Computed values

Task: estimate the r2SCAN + spin-orbit coupling result for TaTlFr<sub>2</sub>O<sub>4</sub> in Imm2.
Answer: valence spin splitting 27 meV and conduction spin splitting 9 meV

Task: estimate the r2SCAN + spin-orbit coupling result for Rb4Hg3F10 in I4/mmm.
Answer: valence spin splitting 0.00 meV, valence spin splitting coefficient α 0.00 eV Å, conduction spin splitting 0.00 meV and conduction spin splitting coefficient α 0.00 eV Å

Q: What does r2SCAN + spin-orbit coupling give for Tl<sub>3</sub>IBr<sub>2</sub> in P-3m1?
A: The valence spin splitting is 0.00 meV, the valence spin splitting coefficient α is 0.00 eV Å, the conduction spin splitting is 0.00 meV and the conduction spin splitting coefficient α is 0.00 eV Å.

Q: What does r2SCAN + spin-orbit coupling give for C<sub>8</sub>H<sub>10</sub>N<sub>4</sub>OS<sub>2</sub> in P2<sub>1</sub>?
A: The valence spin splitting is 0.00 meV and the conduction spin splitting is 0.00 meV.

Task: estimate the r2SCAN + spin-orbit coupling result for RbTlB2Br8 in R-3.
Answer: valence spin splitting 0.00 meV, valence spin splitting coefficient α 0.00 eV Å, conduction spin splitting 0.00 meV and conduction spin splitting coefficient α 0.00 eV Å

Q: What does r2SCAN + spin-orbit coupling give for Li2ZrTiRh2Sn2 in P-4m2?
A: The valence spin splitting is 2 meV, the valence spin splitting coefficient α is 0.06 eV Å and the conduction spin splitting is 0.00 meV.

Task: estimate the r2SCAN + spin-orbit coupling result for C<sub>7</sub>H<sub>8</sub>ClNOZn in P2<sub>1</sub>2<sub>1</sub>2<sub>1</sub>.
Answer: valence spin splitting 0.00 meV and conduction spin splitting 0.00 meV

Q: What does r2SCAN + spin-orbit coupling give for cesium periodate in Pnma?
A: The valence spin splitting is 0.00 meV, the valence spin splitting coefficient α is 0.00 eV Å, the conduction spin splitting is 0.00 meV and the conduction spin splitting coefficient α is 0.00 eV Å.

Task: estimate the r2SCAN + spin-orbit coupling result for ScLiSi<sub>2</sub>O<sub>6</sub> pyroxene in C2/c.
Answer: valence spin splitting 0.00 meV, valence spin splitting coefficient α 0.00 eV Å, conduction spin splitting 0.00 meV and conduction spin splitting coefficient α 0.00 eV Å

Q: What does r2SCAN + spin-orbit coupling give for PbAlO<sub>2</sub>H<sub>2</sub>F<sub>3</sub> in P-1?
A: The valence spin splitting is 0.00 meV, the valence spin splitting coefficient α is 0.00 eV Å, the conduction spin splitting is 0.00 meV and the conduction spin splitting coefficient α is 0.00 eV Å.

Task: estimate the r2SCAN + spin-orbit coupling result for RbZn<sub>4</sub>B<sub>3</sub>O<sub>9</sub> in P2/c.
Answer: valence spin splitting 0.00 meV, valence spin splitting coefficient α 0.00 eV Å, conduction spin splitting 0.00 meV and conduction spin splitting coefficient α 0.00 eV Å

Task: estimate the r2SCAN + spin-orbit coupling result for magnesium tungstate in P2/c.
Answer: valence spin splitting 0.00 meV, valence spin splitting coefficient α 0.00 eV Å, conduction spin splitting 0.00 meV and conduction spin splitting coefficient α 0.00 eV Å